monoclinic Sn4S3Se4Te in Pm, #6 was studied in rVV10, where its electronic DOS in a window of about ±0.4 eV centered on the Fermi energy equals 0.182 states/eV per atom.

The (11-20) surface of MnCoGe in P63/mmc (4.0 Å film) was studied in PBEsol (remark: doubtful), where its electronic DOS in a window of about ±0.2 eV centered on the Fermi energy equals 0.961 states/eV per atom and its near-EF spin polarization equals 7.88 %.